DFT results

| formula | symmetry | case | theory | result |
|---|---|---|---|---|
| CoRu2Cu | P4/mmm | - | BLYP+SOC | density of states N(E) averaged over approximately EF ± 0.2 eV 1.231 states/eV per atom; maximum local spin moment 0.584 Bohr magnetons; magnitude of the largest atomic orbital magnetic moment 0.023 Bohr magnetons |
| CoCu2Se3 | Pmmn | - | r²SCAN | reflectivity at 589 nm 49.51 %; n(589 nm) 1.865; k at 589 nm 2.563; n(193 nm) 1.623; k at 193 nm 1.547 |
| Al2BaBi2O7 | R32 | -3% [0001] uniaxial strain, lateral dimensions fixed | M06-2X | calculated VBM–CBM gap 7.33 eV |
| CoGeLa | P4/nmm | keeping the LaCoSi lattice | r²SCAN | density of states N(E) averaged over approximately EF ± 0.2 eV 0.558 states/eV per atom; spin polarization near EF 16.32 %; maximum local spin moment 0.580 Bohr magnetons |
| AuNiPd4Sn4 | Pm | - | r²SCAN+rVV10 | cell volume per atom 18.4 A^3/atom |
| Bi2Pb2Po2S3 | P-3m1 | - | HSE06 | average electron effective mass 0.09 mₑ |
| Br5Cs2Ni | P4/mmm | - | LDA+U | magnetic moment per atom 0.00 μ_B/atom |
| Ni2Ru3 | R-3m | - | MACE-MPA-0 (machine-learned potential) | formation energy 0.15 eV/atom |